Calculated properties

| crystal | functional | remark | energy of substitutional Ta relative to the lowest-energy Ta configuration there [eV] | relative energy of the substitutional Ta–vacancy pair on Ru sites, referenced to the most stable Ta state there [eV] | energy of interstitial or interstitialcy Ta above the most favourable Ta configuration there [eV] |
|---|---|---|---|---|---|
| Ta diffusion along the Σ13 (31-40)[0001] symmetric tilt grain boundary in hcp Ru | GGA-PBEsol | the same calculation in r2SCAN missed its lab check | 0.00 | 1.56 | 2.23 |